When tetragonal Mg2GeSiN4 (I-4, no. 82) is calculated with DFT-PBEsol (remark: doubtful), the harmonic average of the effective mass of holes over crystal directions is 1.379 m_0.
When tetragonal Ta2Pd (I4/mcm, no. 140) is calculated with WC, the DOS within ~0.4 eV of EF is 0.883 states/eV per atom.
We ran N12-SX on trigonal Cs3Rb3TeSe5 (P31m, no. 157) (2 + 2 superlattice) and found that its calculated Eg is 1.88 eV.
When tetragonal CaPd2SiP (I4mm, no. 107) is calculated with SevenNet-l3i5 (machine-learned potential), the mean atomic volume is 17.3 Å3/atom.
We ran DFT-PBEsol on monoclinic HfZrB (P2/m, no. 10) (1 + 1 superlattice) and found that its DOS within ~0.4 eV of EF is 0.617 states/eV per atom.
When orthorhombic HfZrGa2Sn4 (Cmme, no. 67) (2 + 2 superlattice) is calculated with DFT (LDA), the DOS within ~0.4 eV of EF is 0.599 states/eV per atom.
When tetragonal Zr3CuAuIn (P4/mmm, no. 123) (1 + 1 superlattice) is calculated with DFT (r2SCAN), the DOS within ~0.4 eV of EF is 0.875 states/eV per atom.
We ran DFT (r2SCAN) on monoclinic In2Ga2P2AsSb (C2, no. 5) (1 + 1 superlattice) and found that its average electron effective mass is 0.05 m_0.
When monoclinic AgAuAl2 (Pm, no. 6) (3 + 3 superlattice) is calculated with DFT-PBEsol, the mean atomic volume is 16.6 Å3/atom.
When an atomically thin sheet of Mn2SSe2 (two layers, turned 180°, Se over Se) is calculated with r2SCAN+rVV10, the workfunction is 5.67 eV.
We ran DFT (r2SCAN) on monoclinic Ga4P2SbAs (Pm, no. 6) (2 + 2 superlattice) and found that its mean atomic volume is 22.8 Å3/atom.
We ran MS-B86bl on orthorhombic Ni2BC (Amm2, no. 38) (3 + 3 superlattice) and found that its heat of formation is 0.20 eV per atom.